First-principles data

formula	case	method	remark	result
Ru(0001), with a quarter layer of O in hcp hollows (2×2)	F atom (bonded to 3 Ru of the surface) of reacted NF3 (split into FN (on Ru) and 2 × F (on Ru)), coverage 0.99 per nm²	PBEsol ΔSCF on r2SCAN+rVV10 geometries	its lab check passed, but had no case like this; other products may be lower	fluorine 1s electron binding energy below the Fermi level after calibration against a single experimental peak 683.19 eV
amorphous Al₂O₃ bearing 7.2 fluorine atoms per square nanometer	surface F atom (bonded to 2 Al; 0.1 Å above the adsorbate-free surface's top heavy atom) beside reacted MoF6 (turned into F6MoO (with O from the slab, on Al)), coverage 0.90 per nm²	PBEsol ΔSCF on r2SCAN+rVV10 geometries	its lab check passed, but had no case like this; one small patch, and a learned potential made the glass; the surface is metastable, as it has a lower form; other products may be lower	F 1s XPS binding energy referred to the vacuum level of the surface before adsorption and calibrated to a single measured peak 692.47 eV
HfO₂/SiO₂ gate stack on Si(001)	added F atom (bonded to 1 Si at 1.60 Å; 0.4 Å into the amorphous SiO2 from the Si/SiO2 interface at the channel's upper face) at a Si dangling bond (backed by two Si and one O) with added F (charge 0; 0.2 Å into the Si from the Si/SiO2 interface at the channel's upper face) in a stack	PBEsol ΔSCF on HSE06 geometries	atoms' shifts narrowly missed their lab check; one small model of the interface	F 1s binding energy relative to the Si valence band maximum, calibrated to one experimental peak 685.57 eV
bare, unpassivated amorphous InGaZnO₄	F atom (in C5HF6O2; bonded to C; one of 6 alike) of reacted hexafluoroacetylacetone (enol) (split into C5HF6O2 (on In and Zn) and H (on O)), coverage 0.86 per nm²	HSE06 ΔSCF on r2SCAN+rVV10 geometries	its lab check passed, but had no case like this; one small patch, and a learned potential made the glass; other products may be lower	F 1s XPS binding energy referred to the vacuum level of the surface before adsorption and calibrated to a single measured peak 693.89 eV
clean RuAl(110) surface	F atom (in F4W; bonded to W; one of 2 alike) of reacted WF6 (split into F4W (on Al and Ru) and 2 × F (on Al and Ru)), coverage 1.00 per nm²	RPBE ΔSCF on r2SCAN+rVV10 geometries	its lab check passed, but had no case like this; other products may be lower	fluorine 1s electron binding energy below the Fermi level after calibration against a single experimental peak 684.68 eV
clean AlN(101̄0) surface	F atom (in CF; bonded to C) of reacted CF2 (split into CF (on Al and N) and F (on Al)), coverage 1.08 per nm²	r2SCAN ΔSCF on r2SCAN+rVV10 geometries	its lab check passed, but had no case like this; other products may be lower	F 1s XPS binding energy referred to the vacuum level of the surface before adsorption and calibrated to a single measured peak 690.96 eV
gaseous xenon difluoride (XeF2)	F atom (bonded to Xe; one of 2 alike), isolated molecule	RPBE ΔSCF on r2SCAN+rVV10 geometries	its lab check passed, but lacked some of these elements	E_B(F 1s) (E_vac = 0, calibrated to one experimental line) 691.28 eV; F 1s core-level shift (CLS) from the line of F bound to H in gas-phase HF -3.03 eV
silanol-terminated SiO₂ (α-cristobalite, (101) face) with 4.9 single ≡Si–OH sites per nm²	F atom (bonded to Ge) of intact adsorbed GeF4, coverage 0.61 per nm²	PBEsol ΔSCF on r2SCAN+rVV10 geometries	its lab check passed, but had no case like this; at best metastable, as a reacted form is lower	F 1s XPS binding energy referred to the vacuum level of the surface before adsorption and calibrated to a single measured peak 691.57 eV
(OH + H)/Si(100)-(2×1) (one pair per dimer, all OH on one side of the row)	F atom (bonded to Si of the surface) of reacted hexafluorobutadiene (split into C4F5 (on Si) and F (on Si)), coverage 0.85 per nm²	HSE06 ΔSCF on r2SCAN+rVV10 geometries	its lab check passed, but had no case like this; other products may be lower	F 1s XPS binding energy referred to the vacuum level of the surface before adsorption and calibrated to a single measured peak 690.11 eV
gaseous nitrosyl fluoride (FNO)	F atom (bonded to N), isolated molecule	PBEsol ΔSCF on r2SCAN+rVV10 geometries	-	E_B(F 1s) (E_vac = 0, calibrated to one experimental line) 691.97 eV; F 1s core-level shift (CLS) from the line of F bound to H in gas-phase HF -2.34 eV
clean MgO(100) surface	F atom (bonded to 2 Mg of the surface) of reacted F2 (split into 2 × F (on Mg)), coverage 0.71 per nm²	r2SCAN ΔSCF on r2SCAN+rVV10 geometries	its lab check passed, but had no case like this; other products may be lower	F 1s XPS binding energy referred to the vacuum level of the surface before adsorption and calibrated to a single measured peak 687.91 eV
am-HfO₂ with a surface OH concentration of 6.7 per nm²	F atom (bonded to Hf of the surface; accepting an H bond from O) of reacted F2 (split into 2 × F (on Hf)), coverage 0.84 per nm²	r2SCAN ΔSCF on r2SCAN+rVV10 geometries	its lab check passed, but had no case like this; one small patch, and a learned potential made the glass; other products may be lower	F 1s XPS binding energy referred to the vacuum level of the surface before adsorption and calibrated to a single measured peak 689.26 eV
hydroxylated monoclinic ZrO₂(1̄11) surface (4.5 bridging OH/nm²)	F atom (bonded to C; one of 6 alike) of intact adsorbed hexafluoroacetylacetone (enol), coverage 0.75 per nm²	PBEsol ΔSCF on r2SCAN+rVV10 geometries	its lab check passed, but had no case like this; at best metastable, as a reacted form is lower; a bond of the surface opens	F 1s XPS binding energy referred to the vacuum level of the surface before adsorption and calibrated to a single measured peak 692.76 eV
clean NiAl(110) surface	F atom (bonded to W; F-W 1.88 Å) of intact adsorbed WF6, coverage 1.08 per nm²	r2SCAN ΔSCF on r2SCAN+rVV10 geometries	its lab check passed, but had no case like this; partly dissociated, with a bond stretched by over 18%; may be in another magnetic state; at best metastable, as a reacted form is lower	fluorine 1s electron binding energy below the Fermi level after calibration against a single experimental peak 683.57 eV
Ir(111), with a quarter layer of O in fcc hollows (2×2)	F atom (bonded to Ir of the surface) of adsorbed atomic F, coverage 0.98 per nm²	RPBE ΔSCF on r2SCAN+rVV10 geometries	its lab check passed, but had no case like this	fluorine 1s electron binding energy below the Fermi level after calibration against a single experimental peak 681.96 eV
bare Pnma-NiSi(010) (shortest cell edge along b)	F atom (bonded to Si of the surface) of reacted WF6 (split into F5W (on Si) and F (on Si)), coverage 0.89 per nm²	RPBE ΔSCF on r2SCAN+rVV10 geometries	its lab check passed, but had no case like this; the thin slab distorts; the surface is metastable, as it has a lower form; other products may be lower	fluorine 1s electron binding energy below the Fermi level after calibration against a single experimental peak 684.95 eV